Computed values

Formula; Space group; Case; Method; Mean density of states in a window of roughly ±0.2 eV centred on E_F [states/eV per atom]
Ru5Nb3Ti2; -; film with its surfaces parallel to the (100) planes, about 13 Å thick ({211} on the underlying cubic axes), with Co for the outermost Ru; DFT-PBEsol; 0.703
IrRh3Cu3; P63/m; (0001) surface, 8.6 Å film; r2SCAN+SOC; 1.072